Simulation summary

Within r2SCAN+U+rVV10, CsSrCo2Br8 in P-1 is found to have an electron DOS effective mass of 11 m_e, a conduction band effective density of states N_c at 300 K of 9.1e+20 per cm³, an energy separation to the next conduction band of the same spin of 2.54 eV, a hole effective mass of 8.1 m_e, a valence band DOS mass of 9.2 m_e and a N_V (300 K) of 7e+20 per cm³.